DFT results

Q: What does DFT-r2SCAN give for a (111)-oriented surface of AuCu3-type LuGa₃ (7.2 Å film)?
A: The vacuum work function is 4.14 eV.

Q: What does DFT (LDA) give for the (101) surface of Ni2B [I4/mcm] (4.9 Å film)?
A: The vacuum work function is 5.00 eV.